First-principles data

| Compound | Symmetry | Case | Functional | Theoretical energy band gap [eV] | measured |
|---|---|---|---|---|---|
| CaZnGa3 | I4mm | (100) surface, 4.1 Å film | HSE06 hybrid DFT | 0.00 | - |
| ditin trioxide | C2/m | - | r2SCAN+D3(BJ) | 1.57 | - |
| Sn2Rh2Sr | I4/mmm | (100)-oriented surface, 8.8-Å-thick slab | GGA-PBEsol | 0.00 | - |
| gallium monosulfide | Pnnm | (010)-oriented surface, 9.3-Å-thick slab | HSE06 hybrid DFT | 0.00 | bulk GaS (P63/mmc): band gap = 2.5 eV |